Calculated properties

compound & system & method & remark & infrared intensity (per cell, field normal to the surface) [km/mol] \\
\hline
Si(001)-(2×1):H surface (termination intact outside the sites involved) & band of the Ge-H stretch of GeH2 bonded to two Si (the lower in wavenumber of 2 such; one mode per cell) at the reacting site before the step Cl* + H* → HCl(g) (with both atoms from the first of two neighbouring top atoms that aren't dimerised (SiH-Cl and GeH-H); each site atom also has an outer H), 2.4 nm² cell & r²SCAN+rVV10 & not checked against measurements; this method's intensities are noisy on Si and Ge, and weak ones by twofold or more & 5.0 \\
α-cristobalite SiO$_{2}$(101) with a single-silanol density of 4.9 nm⁻² & band of the antisymmetric N-C stretch of CH3 bonded to N (mixed with the rock of CH3 bonded to N; skeletal bend at Si bonded to two C, N and O; one mode per cell) at the reacting site after the step O-H* + SiMe2(NMe2)2 → O-SiMe2(NMe2)* + HNMe2, 1.6 nm² cell & r²SCAN+rVV10 & not checked against measurements; the product may have lower forms & 1.8 \\